First-principles data

compound, space group, system, method, remark, result
FeIr₇, Fm-3m, -, vdW-DF2, not the ground state; doubtful, density of states within about 0.2 eV of the Fermi level 0.997 states/eV per atom
PtAg₅, P-62m, -, LDA+SOC, -, density of states within about 0.2 eV of the Fermi level 0.336 states/eV per atom
RbNa2YCl6, R3, -, LDA, -, computed band gap 5.14 eV
CaP, P-6m2, -, revPBE0, -, computed smallest direct gap 2.465 eV
MgZrN₂, I4₁/amd, (001) plane strained biaxially by -2%, PBEsol, -, computed band gap 0.52 eV
NbMoCu, P4/nmm, -, PET-OMat-S (machine-learned potential), -, formation energy 0.05 eV per atom
SnSe₂O₆, P2₁/c, (100) plane strained biaxially by +1.2%, LDA, -, "energy relative to the unstrained cell 0.607 meV/atom; mean in-plane stress, positive in tension 0.641 GPa"
Pb2Ge2STe3, R3m, "+3.6% biaxial strain in the (0001) plane, other dimensions held", PET-OMat-S (machine-learned potential), -, lowest optical phonon at the zone centre (negative if imaginary) 10.88 cm⁻¹
CoI₃, R-3, under 6 GPa, DD-r²SCANH, -, computed band gap 0.88 eV
Rb₂HfIBr₅, I4mm, strained +0.75% in shear between [110] and [001], AM05, -, computed band gap 2.68 eV
Rh₂Ni₃, Immm, (100) plane strained biaxially by -1.5%, r2SCAN, -, volume 11.9 Å³ per atom
NaCdIrH₆, F-43m, -, r2SCAN, -, volume 9.3 Å³ per atom
CsYO2, P63/mmc, -, HSE06+BSE, -, refractive index at 589 nm with excitons 2.115
HfTa2Pt2S10, C2/m, -1.5% biaxial strain in the (100) plane, LDA, -, density of states within about 0.4 eV of the Fermi level 0.282 states/eV per atom
MgHgZn₂S₄, R3m, -, LDA, -, volume 21.0 Å³ per atom
Si₃CSn₂, Imm2, -, r2SCAN, -, density of states within about 0.4 eV of the Fermi level 0.188 states/eV per atom; highest zone-centre vibration of the computed cell 499.9 cm⁻¹